Compound	Space group	Functional	Voigt–Reuss–Hill shear modulus [GPa]	VRH-averaged elastic modulus E [GPa]	Elastic modulus C11 [GPa]	Elastic modulus C12 [GPa]	Elastic modulus C13 [GPa]	Elastic modulus C33 [GPa]
BiSc2NaO6	R3	SevenNet-0 (machine-learned potential)	47.60	124.8	188.0	94.41	69.87	157.8